Computed values

ordered PdGe0.5Si0.5 in Pmn21, (100) facet, 6.9 Å film | PBE | DOS within ~0.2 eV of EF 0.377 states/eV per atom
CrN3Ti2 in Immm, (001) facet, 4.4 Å film | r2SCAN | DOS within ~0.2 eV of EF 0.386 states/eV per atom | spin polarization around the Fermi energy -3.50 % | maximum atom-resolved spin moment 2.484 μB
Ge3LaRh in I4mm | MS2 | DOS within ~0.2 eV of EF 0.330 states/eV per atom
Al4Ba in I4/mmm, (100) facet, 13.6 Å film | WC | DOS within ~0.2 eV of EF 0.358 states/eV per atom
eta-AuSn4 in Ccce, (001) facet, 13.1 Å film | PBEsol | DOS within ~0.2 eV of EF 0.524 states/eV per atom
Co2Cu in P2/m, (001) facet, 6.1 Å film | r2SCAN+rVV10 | DOS within ~0.2 eV of EF 0.696 states/eV per atom | spin polarization around the Fermi energy -59.27 % | maximum atom-resolved spin moment 1.963 μB
MnP-type NiSi in Pnma, (001) facet, 11.0 Å film | r2SCAN | DOS within ~0.2 eV of EF 0.355 states/eV per atom
TaWMoP3 in Amm2 | r2SCAN | DOS within ~0.2 eV of EF 0.402 states/eV per atom